crystal	system	method	remark	result
Mg and Sn co-doped wurtzite GaN (12.5% and 12.5% of cation sites, respectively)	stress-free, one quasi-random Ga36Mg6Sn6N48 cell, single domain	HSE06	not checked against measurements	elastic constant C11 322 GPa; elastic constant C12 124 GPa; elastic constant C13 94 GPa; elastic constant C33 329 GPa; elastic constant C44 88 GPa
wurtzite-structure ZnO with 4.17% cation-site occupancy by zirconium and 4.17% charge-compensating metal-site vacancies	stress-free, one quasi-random Zn44Zr2O48 cell, single domain	r2SCAN+rVV10	not checked against measurements	elastic constant C11 184 GPa; elastic constant C12 116 GPa; elastic constant C13 103 GPa; elastic constant C33 167 GPa; elastic constant C44 34 GPa
HfO2:Ag (Pca2₁, 6.25% cation-site substitution, 4.69% of O sites vacant for charge balance)	stress-free, one quasi-random Hf30Ag2O61 cell, single domain, axis 1 the long one and 3 along the polarization as counted from fluorite	HSE06	not checked against measurements	elastic constant C11 291 GPa; elastic constant C22 372 GPa; elastic constant C33 390 GPa; elastic constant C23 129 GPa; elastic constant C13 108 GPa; elastic constant C12 136 GPa
polar orthorhombic (Pca21) Hf0.5Zr0.5O2 with Ho on 18.8% of the cation sites and compensating vacancies on 4.69% of the O sites	stress-free, one quasi-random Hf13Zr13Ho6O61 cell, single domain, axis 1 the long one and 3 along the polarization as counted from fluorite	r2SCAN	not checked against measurements; the polar phase is strongly distorted; a more distorted form of the stress-free polar phase is lower	elastic constant C11 311 GPa; elastic constant C22 379 GPa; elastic constant C33 367 GPa; elastic constant C23 129 GPa; elastic constant C13 96 GPa; elastic constant C12 129 GPa